We ran rVV10 on SnCdTe₂ (tin cadmium telluride) (No. 156) and found that its softest optical mode frequency at q = 0 (negative if unstable) is 13.65 cm⁻¹.

We ran r2SCAN meta-GGA on Ba₂HfZrO₆ (barium hafnium zirconium oxide) (No. 225) (-1% isotropic strain within the (001) plane) and found that its softest optical mode frequency at q = 0 (negative if unstable) is -35.40 cm⁻¹.

When GaInBP₃ (No. 186) (-2% isotropic strain within the (0001) plane) is calculated with DFT (PBEsol), the softest optical mode frequency at q = 0 (negative if unstable) is 37.41 cm⁻¹.

When ordered Si₀.₂₅Ge₀.₇₅O₂ (No. 10) is calculated with DFT (PBEsol), the softest optical mode frequency at q = 0 (negative if unstable) is 162.6 cm⁻¹, the Tr(κ_L)/3 at 300 K is 34.59 W m⁻¹ K⁻¹ and the isotopically pure lattice thermal conductivity κ_pure at 300 K, averaged over x, y and z is 36.22 W m⁻¹ K⁻¹.

We ran HSE06+D3(BJ) on rhombohedral bismuth selenide (No. 166) (uniaxial [11-20] strain of +1.2%) and found that its softest optical mode frequency at q = 0 (negative if unstable) is 43.84 cm⁻¹.

When Rb₂NaBaF₆ (rubidium sodium barium fluoride) (No. 225) is calculated with vdW-DF-cx, the softest optical mode frequency at q = 0 (negative if unstable) is -86.30 cm⁻¹.

We ran MACE-MPA-0 (machine-learned potential) on BiIn₂SbS₆ (No. 31) and found that its softest optical mode frequency at q = 0 (negative if unstable) is 13.70 cm⁻¹.

We ran DFT (PBEsol) on LaTeO3F (P-1) (+1% uniaxial strain along [100], other dimensions held) and found that its softest optical mode frequency at q = 0 (negative if unstable) is 35.18 cm⁻¹, its mean clamped-ion dielectric constant is 3.308 and its polarization-averaged long-wavelength refractive index is 1.819.

We ran HISS on CsNa₂InCl₆ (cesium sodium indium chloride) (No. 146) and found that its softest optical mode frequency at q = 0 (negative if unstable) is 30.19 cm⁻¹.

When ordered AlP₀.₅Sb₀.₅ (No. 160) (uniaxial [0001] strain of +0.75%) is calculated with HSE06 hybrid DFT, the softest optical mode frequency at q = 0 (negative if unstable) is 48.07 cm⁻¹.

We ran DFT (PBEsol) on intermetallic Ru₂Pt₃ (No. 166) and found that its softest optical mode frequency at q = 0 (negative if unstable) is 52.31 cm⁻¹.

We ran DFT (PBEsol) on Li2AlIrO4 (P2/m) and found that its softest optical mode frequency at q = 0 (negative if unstable) is 139.4 cm⁻¹, its mean clamped-ion dielectric constant is 4.540 and its polarization-averaged long-wavelength refractive index is 2.131.